Computed values

When a Zn atom (bonded to 4 O; 3.82 Å from the defect) at an O vacancy (charge +2; the missing O was bonded to 2 In and 1 Ga; nearest metals Ga at 1.9 Å, In at 2.4 Å, In at 2.6 Å, Ga at 3.5 Å and Ga at 3.5 Å) in a-InGaZnO4 (cooling rate 270 K/ps) is calculated with LAK on r2SCAN geometries (remark: such values missed their lab check; a learned potential made the glass), the quadrupole coupling C_Q of ⁶⁷Zn is -21.6 MHz.